* PaRb2Se4Sn [P2/m, #10]: r²SCAN+rVV10 total magnetic moment per atom 0.0 μB per atom
* CaLa2Ru [C2/m, #12]: r²SCAN total magnetic moment per atom 0.0 μB per atom